formula & space group & method & net magnetic moment μ [μB per atom] \\
\hline
BeInGaSe4 & I-4 & r2SCAN & 0.0 \\